{"formula": "Ca(OH)2", "sg": "P-3m1", "xc": "BLYP", "E_form [eV atom⁻¹]": -1.9, "observed": "formation enthalpy = -987 kJ/mol (298 K)"}
{"formula": "ferrite (Fe)", "xc": "r²SCAN+D3", "elastic stiffness coefficient c33 [GPa]": 232, "elastic stiffness coefficient c44 [GPa]": 102, "elastic stiffness coefficient c66 [GPa]": 102, "observed": "C44 = 116 GPa (α (ferrite), single crystal)"}